HSE predicts that Be2GeTiP4 (I-4) (remark: doubtful) has a hole mass (harmonic mean over directions) of 1.686 m_e. GGA-PBEsol predicts that Cs2RbKH4 (P4/mmm) has a hole mass (harmonic mean over directions) of 0.627 m_e, a shear modulus (Hill average) of 8.25 GPa, a Young's modulus (Hill average) of 19.97 GPa, a highest zone-centre vibration of the computed cell of 598.3 cm⁻¹, a Poisson's ratio (Hill average) of 0.210 and a longitudinal speed of sound in a polycrystal of 2.768 km/s. r2SCAN+SOC gives ZrPt2Se5Te (Cm) a hole mass (harmonic mean over directions) of 0.609 m_e. PBEsol+D3(BJ) predicts that SnCd4SeTe4 (R3m) has a hole mass (harmonic mean over directions) of 0.303 m_e. HSE12 predicts that MgCdVO4 (Cm) (remark: doubtful) has a hole mass (harmonic mean over directions) of 2.196 m_e. TM gives NaInF2Cl2 (P4/mmm) a hole mass (harmonic mean over directions) of 0.854 m_e and a median energy of the optical transitions of 9.275 eV. mBJ predicts that CaMgK2I6 (Pm) (remark: doubtful) has a hole mass (harmonic mean over directions) of 1.647 m_e. OFR2 gives SrCa2S3 (P-3m1) a hole mass (harmonic mean over directions) of 0.524 m_e. GLLB-SC gives Si2TeS3 (C2) a hole mass (harmonic mean over directions) of 1.652 m_e. MN12-L gives Ba2Ag2SeTeH2 (P4mm) a hole mass (harmonic mean over directions) of 0.708 m_e. rev-vdW-DF2 gives Ba4P2IBr (P2/m) (remark: doubtful) a hole mass (harmonic mean over directions) of 1.429 m_e. r²SCAN gives PbLaO2Br (I4mm) a hole mass (harmonic mean over directions) of 2.498 m_e. revTPSS gives MgZnSe2 (R3m) a hole mass (harmonic mean over directions) of 0.344 m_e. AM05 gives ScSeF (P63/mmc) a hole mass (harmonic mean over directions) of 0.445 m_e, a shear modulus (Hill average) of 54.20 GPa, a Young's modulus (Hill average) of 138.6 GPa, an elastic constant C11 of 181.7 GPa and an elastic constant C12 of 100.0 GPa. r2SCAN+rVV10 gives ZnPSe3 (R-3) a hole mass (harmonic mean over directions) of 0.626 m_e. rMS-RPBEl gives LiCa2AsO (P4/mmm) a hole mass (harmonic mean over directions) of 0.214 m_e.